First-principles data

Crystal & System & Method & Remark & Result \\
\hline
Ga_W in a-W4N & sample mean, one value per site & DFT (r2SCAN) & not checked against measurements; a learned potential made the glass; sites were chosen for an easy hop of the host's atom & binding energy to a neighbouring W vacancy (positive if they attract) 0.27 eV \\
Bi on W's site in amorphous W39Si23N38 & mean over sites & PBEsol on r²SCAN geometries & not checked against measurements; a learned potential made the glass; some hops differ from the host atom's; only 2 sites gave a value; sites were chosen for an easy hop of the host's atom & binding energy to a neighbouring W vacancy (positive if they attract) 1.66 eV; activation energy of the vacancy hop relative to W's own (barrier difference less binding) -1.49 eV \\
K on W's site in amorphous W64B20N16 & mean over sites & RPBE on r²SCAN geometries & not checked against measurements; a learned potential made the glass; only 1 site gave a value; sites were chosen for an easy hop of the host's atom & binding energy to a neighbouring W vacancy (positive if they attract) 1.34 eV \\